Relaxed structures from a DFT study of the gas-phase silylation WBr5 + SiHCl3 → W(SiCl3)Br4 + HBr

They can include metastable forms and fragments. Learned potentials proposed many of the starting structures.

A free molecule (4 Br, 3 Cl, 1 Si and 1 W atoms, doublet), relaxed in ωB97X-D3(BJ):
9
pbc="F F F"
W -0.256 -0.586 -1.028
Br 0.272 0.53 -3.004
Br 1.787 -1.666 -0.351
Br -2.428 0.241 -0.398
Br -1.247 -2.779 -1.214
Cl 2.313 1.295 1.186
Si 0.344 0.787 1.026
Cl -0.6 2.587 1.195
Cl -0.186 -0.407 2.589
